Compound  System  Theory  TS distance between the Sb and Si atoms that become bonded [angstrom]  TS distance between the H and Si atoms that become bonded [angstrom]  TS bond length of the Sb–H bond that is cleaved [angstrom]  Lower bound on the size of the imaginary frequency along the reaction coordinate at the TS [cm^-1]
2×1-reconstructed Si(001) with rebonded SB steps, otherwise H-terminated  reaction SbH3(g) → SbH2* + H* (dissociative adsorption) at the two atoms of the upper terrace's last dimer (bare Si and bare Si), 4.73 nm² surface cell  r²SCAN+rVV10  2.80  2.40  2.03  299